{"compound": "U₂O₂Se", "space_group": "P3̄m1, trigonal", "method": "r2SCAN", "net magnetic moment μ [μ_B/atom]": 0.0}
{"compound": "Mg2Sn2AsP3", "space_group": "C2", "method": "r2SCAN+rVV10", "net magnetic moment μ [μ_B/atom]": 0.0}
{"compound": "BaMgBO₃F", "space_group": "P6̄, hexagonal", "method": "HSE06", "net magnetic moment μ [μ_B/atom]": 0.0}
{"compound": "MoHf₁₅O₃₂", "space_group": "Cm, monoclinic", "method": "r2SCAN", "remark": "the magnetic order is undecided", "net magnetic moment μ [μ_B/atom]": 0.0}
{"compound": "Ba4ZrN4", "space_group": "P-1", "method": "r2SCAN+rVV10", "net magnetic moment μ [μ_B/atom]": 0.0}
{"compound": "Al₂CoFe", "space_group": "P4/mmm, tetragonal", "method": "r2SCAN", "net magnetic moment μ [μ_B/atom]": 0.2}
{"compound": "VLiCs₂O₄", "space_group": "Cmc2₁, orthorhombic", "method": "r2SCAN", "net magnetic moment μ [μ_B/atom]": 0.0}
{"compound": "Cu₃Ni₅", "space_group": "R3̄m, rhombohedral", "method": "r2SCAN", "net magnetic moment μ [μ_B/atom]": 0.3}
{"compound": "Na2Ti6O13", "space_group": "C2/m", "method": "r2SCAN", "net magnetic moment μ [μ_B/atom]": 0.0}
{"compound": "ZnGa2GeN4", "space_group": "P1", "method": "HSE06", "net magnetic moment μ [μ_B/atom]": 0.0}
{"compound": "LaRb₃Sb₂O₆", "space_group": "P3̄m1, trigonal", "method": "HSE06", "net magnetic moment μ [μ_B/atom]": 0.0}
{"compound": "barium metaniobate", "space_group": "Pbam, orthorhombic", "method": "HSE06", "net magnetic moment μ [μ_B/atom]": 0.0}
{"compound": "CdPb₂I₆", "space_group": "P3̄1m, trigonal", "method": "r2SCAN+rVV10", "net magnetic moment μ [μ_B/atom]": 0.0}
{"compound": "Ca3Al2N4", "space_group": "C2/c", "method": "r2SCAN+rVV10", "net magnetic moment μ [μ_B/atom]": 0.0}
{"compound": "Sn₈Ba₁₅LiTe₂₄", "space_group": "P1, triclinic", "method": "HSEsol", "remark": "the magnetic order is undecided", "net magnetic moment μ [μ_B/atom]": 0.0}
{"compound": "Bi₂PbS₄", "space_group": "R3̄m, rhombohedral", "method": "HSE06+D3", "net magnetic moment μ [μ_B/atom]": 0.0}